Task: estimate the r2SCAN result for Sr2CuO2Cl2 [I4/mmm] (at 600 K).
Answer: lattice thermal conductivity within one 100 nm grain (a) 2.5 W/(m K), lattice thermal conductivity within one 100 nm grain (b) 2.5 W/(m K) and lattice thermal conductivity within one 100 nm grain (c) 0.59 W/(m K)